Zr4TiIn [P4/mmm, No. 123] by HSE -> cell volume per atom 22 Å³ per atom
TaWSe3Te [P3m1, No. 156] by r2SCAN+D3(BJ) -> cell volume per atom 23 Å³ per atom
Nb5In [P4/mmm, No. 123] by GGA-PBEsol -> cell volume per atom 18 Å³ per atom
BiSbTe3 [P2/m, No. 10] by r2SCAN+D4 -> cell volume per atom 34 Å³ per atom